Calculated properties

PBEsol predicts that substitutional yttrium on the ruthenium site in tetragonal Ru-Sn compound RuSn2 [I4/mcm] (1 in 8) has a substitution energy of -0.30 eV.
MACE-MPA-0 (machine-learned potential) predicts that substitutional titanium on the scandium site in orthorhombic scandium indium nitride ScInN2 [Pmc21] (1 in 8) has a substitution energy of 0.41 eV.
HSE06 predicts that substitutional bromine on the oxygen site in beta-plumbic oxide (1 in 16) (remark: doubtful: it includes the strain energy of another functional's geometry) has a substitution energy of 1.71 eV.
vdW-DF-cx predicts that Ge substituting for Bi (site 3 of 4) in Bi4Sb2S2Te7 [P1] (1 in 8) (remark: doubtful: it includes the strain energy of another functional's geometry) has a substitution energy of 0.63 eV.
r2SCAN gives substitutional aluminum on the nickel site in shandite-type Ni3In2Se2 (1 in 12) a substitution energy of 0.13 eV.
r2SCAN+D3(BJ)-ATM gives substitutional selenium on the chlorine site in orthorhombic KO2Cl [Cmcm] (1 in 8) a substitution energy of -1.70 eV.
PBEsol gives Cr substituting for Mn in Yb2MnSe4 [I41/amd] (1 in 4) (remark: doubtful) a substitution energy of 0.25 eV.
HSE06 predicts that substitutional lutetium on the lanthanum site in orthorhombic lanthanum copper oxide La2Cu2O5 [Pbam] (1 in 8) has a substitution energy of 0.28 eV.